With HSE06 (relaxed in HSE06), we obtain for substitutional N on the O site in amorphous In-Zn-O (In:Zn = 1:3) (on a fourfold-coordinated O site with Zn (1.93, 2.02, 2.03 Å) and In (2.11 Å) neighbors in the pristine host) (remark: a learned potential made the glass; not checked against measurements, and a related check on crystals missed; one site in one model) an effective correlation energy U of -0.13 eV.
Calculations on substitutional N on the O site in amorphous Ga-Zn-O (Ga:Zn = 2:1) (O site originally coordinated by two Ga at 1.81 and 1.88 Å and one Zn at 1.99 Å) with HSE06 (relaxed in HSE06) (remark: a learned potential made the glass; not checked against measurements, and a related check on crystals missed; one site in one model) yield an effective correlation energy U of 0.67 eV.
Calculations on hydrogen interstitial close to the amorphous HfO₂/amorphous SiO₂ interface (z = 5.5 Å into a-HfO₂ (z = 0 at interface 2), nearest bonded atoms 1 O at q = +2 and 3 Hf at q = -1) with HSE06 hybrid DFT (remark: one site in one model; the H stays a proton, with its electrons on the stack's own atoms; this method missed its lab check) yield an effective correlation energy U (charge 0) of -2.54 eV.
Calculations on a threefold-coordinated Ge with a dangling bond, bonded to two Ge and one Si, near the interface of SiO₂ on strain-relaxed Si₀.₂₅Ge₀.₇₅(001) (Si₀.₂₅Ge₀.₇₅ side of interface 2, d = 0.5 Å) with TASK (remark: one site in one model; the same calculation in HSE06 failed its lab check on Si and SiC) yield an effective correlation energy U (charge 0) of 0.76 eV.
Calculations on an O vacancy near the interface of nitrided SiO2 on the polar faces of 4H-SiC (4.6 Å into the amorphous SiO2 from interface 1, the Si face, (0001), of 4H-SiC against nitrided SiO2, at a site bonded to 2 Si) with HISS (remark: one site in one model; the same calculation in HSE06 missed its lab check) yield an effective correlation energy U (charge +1) of -0.87 eV and an effective correlation energy U (charge 0) of 4.74 eV.
With DD-PBE0, we obtain for substitutional N on the O site in amorphous In-Zn-O (In:Zn = 1:2) (at an O site with original Zn–O bonds of 1.95 and 1.98 Å and In–O bonds of 2.17 and 2.28 Å) (remark: a learned potential made the glass; not checked against measurements, and a related check on crystals missed; a single hole may be bound too weakly; one site in one model) an effective correlation energy U of 0.47 eV.
Calculations on substitutional N on the O site in amorphous In-Ga-O (In:Ga = 1:5) (O site originally coordinated by four Ga atoms at 1.89, 1.93, 2.06 and 2.28 Å) with r2SCAN meta-GGA (remark: a learned potential made the glass; not checked against measurements, and a related check on crystals missed; a single hole may be bound too weakly; one site in one model; includes a lasting rearrangement of the glass) yield an effective correlation energy U of 0.29 eV.
Calculations on nitrogen substituting for oxygen in amorphous Ga₂O₃ (O site originally coordinated by three Ga atoms at 1.90, 1.90 and 1.98 Å) with r2SCAN meta-GGA (remark: a learned potential made the glass; not checked against measurements, and a related check on crystals missed; a single hole may be bound too weakly; one site in one model) yield an effective correlation energy U of 0.77 eV.
Calculations on nitrogen substituting for oxygen in amorphous InGaZnO₄ with a low density of 4.75 g/cm³ (O site with Ga–O = 1.82 Å and In–O = 2.07, 2.17 Å before defect formation) with r2SCAN meta-GGA (remark: a learned potential made the glass; not checked against measurements, and a related check on crystals missed; a single hole may be bound too weakly; one site in one model) yield an effective correlation energy U of 1.34 eV.
Calculations on near-interfacial V_O in an amorphous Al₂O₃/In₃GaZn₂O₈ bilayer, both layers amorphous (interface 2, depth 5.2 Å into a-In₃GaZn₂O₈, CN(In) = 2, CN(Zn) = 2) with r2SCAN meta-GGA (remark: one site in one model; a lower structure may be missing; the same calculation in HSE06 missed its lab check) yield an effective correlation energy U (charge +1) of -0.99 eV.
With DD-PBE0, we obtain for substitutional N on the O site in amorphous In-Ga-O (In:Ga = 3:1) (O site originally coordinated by two Ga at 1.84 and 1.88 Å and one In at 2.18 Å) (remark: a learned potential made the glass; not checked against measurements, and a related check on crystals missed; a single hole may be bound too weakly; one site in one model) an effective correlation energy U of -0.26 eV.
Calculations on interstitial O in amorphous In-Zn-O with an In/Zn atomic ratio of 2/1 (at a site where it rests at charge 0 as a peroxide ion, with O bonded to In at 2.22 Å, In at 2.25 Å, and O bonded to In at 2.22 Å, In at 2.31 Å, Zn at 2.40 Å) with DD-PBE0 (remark: a learned potential made the glass; not checked against measurements, and a related check on crystals missed; a single hole may be bound too weakly; one site in one model) yield an effective correlation energy U of -0.82 eV.
Calculations on interstitial H near the interface of Si3N4 on Si(001) (1.6 Å into the Si from interface 2, bonded to 2 Si at charge +1, bonded to 1 Si at charge -1) with HSE06 hybrid DFT (remark: one site in one model; this method missed its lab check) yield an effective correlation energy U (charge 0) of -0.29 eV.
With HSE06 hybrid DFT, we obtain for near-interfacial V_O in an amorphous HfO₂/In₃GaZn₂O₈ bilayer, both layers amorphous (0.5 Å from interface 1 in a-In₃GaZn₂O₈, coordinated by 1 Ga, 1 Hf and 1 Zn) (remark: one site in one model; a lower structure may be missing; this method missed its lab check) an effective correlation energy U (charge +1) of -1.24 eV.
Calculations on amorphous indium gallium zinc oxide (In:Ga:Zn = 3:1:2 in atomic ratio) with interstitial oxygen (peroxo site, q = 0 geometry: d(O–Ga) = 1.89 Å, d(O–In) = 2.25 Å, d(O′–In) = 2.29 and 2.31 Å) with DD-PBE0 (remark: a learned potential made the glass; not checked against measurements, and a related check on crystals missed; a single hole may be bound too weakly; one site in one model; a lower form of another sort isn't counted) yield an effective correlation energy U of -1.89 eV.
Calculations on a Si vacancy near the interface of HfO2/SiO2 on Si0.75Ge0.25(001) strained to Si (1.7 Å into the Si0.75Ge0.25 from interface 1, the upper (001) face of Si0.75Ge0.25 against SiO2, at a site bonded to 1 Ge + 3 Si) with HSE06 hybrid DFT (remark: one site in one model; a nearby site is lower; a lower state of another sort isn't counted; includes a wider rearrangement of the stack; this method missed its lab check) yield an effective correlation energy U (charge 0) of 0.70 eV.
With HISS, we obtain for near-interfacial V_O in an amorphous SiO₂/InGaZnO₄ bilayer, both layers amorphous (3.2 Å deep in the a-SiO₂ layer measured from interface 1, bonded to 2 Si) (remark: one site in one model; includes a wider rearrangement of the stack; not converged with the cell's size; the same calculation in HSE06 missed its lab check) an effective correlation energy U (charge +1) of -4.01 eV.
Calculations on substitutional N on the O site in amorphous Ga-Zn-O (Ga:Zn = 1:1) (O site with Ga–O = 1.89 Å and Zn–O = 1.94, 1.97, 2.05 Å before defect formation) with DD-PBE0 (remark: a learned potential made the glass; not checked against measurements, and a related check on crystals missed; a single hole may be bound too weakly; one site in one model) yield an effective correlation energy U of -0.23 eV.
With HISS, we obtain for amorphous In-Ga-O (In:Ga = 1:2) containing one interstitial O₂ molecule (site bordering a void, geometry at charge 0: spin-triplet O₂, both O atoms without metal bonds) (remark: a learned potential made the glass; not checked against measurements, and a related check on crystals missed; one site in one model; includes a lasting rearrangement of the glass) an effective correlation energy U of 0.32 eV.
With HISS, we obtain for V_O near the interface of SiO₂ on Si₀.₇₅Ge₀.₂₅(110), Si₀.₇₅Ge₀.₂₅ lattice-matched in plane to Si (0.6 Å deep in the a-SiO₂ layer measured from interface 2, bonded to 2 Si) (remark: one site in one model; not converged with the cell's size; the same calculation in HSE06 missed its lab check) an effective correlation energy U (charge +1) of -2.58 eV.
Calculations on hydrogen interstitial close to the amorphous Al₂O₃/amorphous InGa₃Zn₂O₈ interface (z = 2.4 Å into a-Al₂O₃ (z = 0 at interface 2), nearest bonded atoms 1 O at q = +1 and 2 Al at q = -1) with TASK (remark: one site in one model; the same calculation in HSE06 missed its lab check) yield an effective correlation energy U (charge 0) of -3.63 eV.
Calculations on amorphous indium gallium zinc oxide (In:Ga:Zn = 2:1:2 in atomic ratio) with interstitial oxygen (site that forms a peroxide in charge state 0, with one O bonded to Zn at 1.99 and 1.99 Å and the other to Zn at 1.96 Å and In at 2.24 Å) with HISS (remark: a learned potential made the glass; not checked against measurements, and a related check on crystals missed; a single hole may be bound too weakly; one site in one model; a lower form of another sort isn't counted) yield an effective correlation energy U of -1.43 eV.
With HSE06 hybrid DFT, we obtain for molecular O₂ trapped interstitially in an amorphous In/Ga/Zn oxide, In:Ga:Zn = 2:3:1 (site bordering a void, geometry at charge 0: spin-triplet O₂, both O atoms without metal bonds) (remark: a learned potential made the glass; not checked against measurements, and a related check on crystals missed; one site in one model; includes a lasting rearrangement of the glass) an effective correlation energy U of -0.05 eV.
With r2SCAN meta-GGA, we obtain for N_O in amorphous In-Ga-Zn-O (In:Ga:Zn = 1:2:1) (O site originally coordinated by two Zn at 1.87 and 1.91 Å and one In at 1.99 Å) (remark: a learned potential made the glass; not checked against measurements, and a related check on crystals missed; a single hole may be bound too weakly; one site in one model; includes a lasting rearrangement of the glass) an effective correlation energy U of 0.38 eV.
With DD-PBE0, we obtain for amorphous indium gallium zinc oxide (In:Ga:Zn = 1:1:2 in atomic ratio) with interstitial oxygen (at a site where it rests at charge 0 as a peroxide ion, with O bonded to Ga at 1.90 Å, In at 2.47 Å, and O bonded to Ga at 1.89 Å, Zn at 2.03 Å) (remark: a learned potential made the glass; not checked against measurements, and a related check on crystals missed; a single hole may be bound too weakly; one site in one model; includes a lasting rearrangement of the glass; a lower form of another sort isn't counted) an effective correlation energy U of -1.85 eV.
Calculations on N on O's site in amorphous In-Ga oxide (In:Ga = 1:1) (at an O site originally bonded to Ga at 1.84 Å, Ga at 1.86 Å, In at 2.08 Å) with r2SCAN meta-GGA (remark: a learned potential made the glass; not checked against measurements, and a related check on crystals missed; a single hole may be bound too weakly; one site in one model) yield an effective correlation energy U of 0.22 eV.
Calculations on hydrogen interstitial close to the amorphous HfO₂/amorphous InGaZn₄O₇ interface (z = 6.4 Å into a-InGaZn₄O₇ (z = 0 at interface 2), nearest bonded atoms 1 O at q = +1 and 1 Ga at q = -1) with HSE06 hybrid DFT (remark: one site in one model; this method missed its lab check) yield an effective correlation energy U (charge 0) of -3.89 eV.
With r2SCAN meta-GGA, we obtain for amorphous indium gallium zinc oxide (In:Ga:Zn = 1:4:1 in atomic ratio) with interstitial oxygen (site that forms a peroxide in charge state 0, with one O bonded to Ga at 1.92 and 1.95 Å and the other to Ga at 2.03 Å and Zn at 2.06 Å) (remark: a learned potential made the glass; not checked against measurements, and a related check on crystals missed; a single hole may be bound too weakly; one site in one model) an effective correlation energy U of -0.31 eV.
Calculations on a Si dangling bond (backed by three Si) near the interface of SiO2 on Si(001) (0.8 Å into the Si from interface 2) with r2SCAN meta-GGA (remark: one site in one model; the same calculation in HSE06 failed its lab check) yield an effective correlation energy U (charge 0) of 0.93 eV.
Calculations on H_i near the pseudomorphic Si₀.₅Ge₀.₅/Si(001) interface (4.2 Å into the Si₀.₅Ge₀.₅ from interface 1, 2 Si neighbours at charge +1, 1 Si at charge -1) with HISS (remark: one site in one model; the same calculation in HSE06 missed its lab check) yield an effective correlation energy U (charge 0) of -0.38 eV.
Calculations on oxygen interstitial close to the amorphous Al₂O₃/amorphous InGaZn₄O₇ interface (7.0 Å into the amorphous InGaZn4O7 from interface 2, bonded to 1 In + 3 Zn at charge +2, bonded to 1 Ga + 2 In + 1 Zn at charge -2) with r2SCAN meta-GGA (remark: one site in one model; the defect moves or rebonds away from this site; not converged with the cell's size; the same calculation in HSE06 missed its lab check) yield an effective correlation energy U (charge -1) of -0.49 eV.
With r2SCAN meta-GGA, we obtain for interstitial H in the near-interface region of the Al₂O₃/GaN(0001) system (Al₂O₃ on N-face GaN(000-1), interface 2, 5.1 Å deep in the GaN, 1 N neighbours for q = +1, 3 Ga for q = -1) (remark: one site in one model; the same calculation in HSE06 missed its lab check) an effective correlation energy U (charge 0) of -1.79 eV.